interstitial O in amorphous In-Ga-Zn oxide (In:Ga:Zn = 3:2:1), at a site where it rests at charge 0 as a peroxide ion, with O bonded to Zn at 2.10 Å, In at 2.13 Å, In at 2.37 Å, and O bonded to Ga at 2.08 Å, In at 2.27 Å, In at 2.58 Å, Fermi level at the conduction band minimum, against ½O2
functional: HISS
remark: a learned potential made the glass; not checked against measurements, and a related check on crystals missed; one site in one model
formation energy (charge 0): 1.02 eV
formation energy (charge -2): -1.40 eV